compound, space group, method, result
Y2Fe2Rh2IrB4, Fmmm, r2SCAN meta-GGA, avg. Bader vol. (Y) 14.1 Å3; avg. Bader vol. (Fe) 11.8 Å3; avg. Bader vol. (Rh) 15.5 Å3; avg. Bader vol. (Ir) 19.2 Å3; avg. Bader vol. (B) 9.2 Å3
Ca2AuBi, P4/mmm, r2SCAN+rVV10, avg. Bader vol. (Ca) 14.5 Å3; avg. Bader vol. (Au) 35.0 Å3; avg. Bader vol. (Bi) 41.5 Å3
LaSc2Ge4, Immm, r2SCAN meta-GGA, avg. Bader vol. (La) 23.3 Å3; avg. Bader vol. (Sc) 12.2 Å3; avg. Bader vol. (Ge) 25.8 Å3
Tl2Ag2TiSe4, C222, r2SCAN+rVV10, avg. Bader vol. (Tl) 31.5 Å3; avg. Bader vol. (Ag) 21.9 Å3; avg. Bader vol. (Ti) 10.4 Å3; avg. Bader vol. (Se) 31.2 Å3
Ba2SrPd2, P4/mbm, r2SCAN meta-GGA, avg. Bader vol. (Ba) 30.7 Å3; avg. Bader vol. (Sr) 31.4 Å3; avg. Bader vol. (Pd) 36.6 Å3
Pb3(B3O7)(NO3), Pnma, r2SCAN meta-GGA, avg. Bader vol. (Pb) 25.1 Å3; avg. Bader vol. (B) 1.3 Å3; avg. Bader vol. (N) 5.4 Å3; avg. Bader vol. (O) 14.6 Å3
C15H15ClF3NO3S, P-1, r2SCAN+rVV10, avg. Bader vol. (C) 8.6 Å3; avg. Bader vol. (H) 6.2 Å3; avg. Bader vol. (O) 16.6 Å3; avg. Bader vol. (N) 13.7 Å3; avg. Bader vol. (S) 25.3 Å3; avg. Bader vol. (Cl) 29.8 Å3
C18H10Br2N2O2S, C2/c, r2SCAN+rVV10, avg. Bader vol. (C) 10.1 Å3; avg. Bader vol. (H) 6.3 Å3; avg. Bader vol. (O) 16.3 Å3; avg. Bader vol. (N) 16.6 Å3; avg. Bader vol. (S) 6.9 Å3; avg. Bader vol. (Br) 35.5 Å3